Calculated properties

compound & space group & case & method & remark & result \\
\hline
wurtzite GaN & P63mc & Al on Ga's site next to interstitial N, charge 0, spin 1/2, about C1 symmetry, nucleus: Ga with 4 N at 1.91 to 1.96 Å, 4.42 Å from the atom with the most spin & r2SCAN on HSE06 geometries & - & quadrupole coupling eQVzz/h of ⁶⁹Ga 6.70 MHz; net spin on the atom (in its Voronoi cell) 0.003 electrons \\
GaInO4Zn & No. 10 & N interstitial, Ga and Zn ordered in rows, charge +2, spin 1/2, about Cs symmetry, nucleus: Ga with 5 O at 1.83 to 2.09 Å, 2.47 Å from the atom with the most spin & r2SCAN on HSE06 geometries & the sign means little, as η is near 1 & quadrupole coupling eQVzz/h of ⁶⁹Ga -34.8 MHz \\
monoclinic Ga2O3 & - & C–N defect pair (C_O–N_O), charge 0, spin 1/2, on the O site with 3 Ga at a mean 1.87 Å and the O site with 3 Ga at a mean 1.87 Å, about Cs symmetry, nucleus: Ga with 3 O at 1.83 to 1.84 Å and 1 N at 1.97 Å, 2.75 Å from the atom with the most spin, mean of 2 alike & r2SCAN on HSE06 geometries & this charge is never the stable one & quadrupole coupling eQVzz/h of ⁶⁹Ga -18.2 MHz; net spin on the atom (in its Voronoi cell) 0.024 electrons \\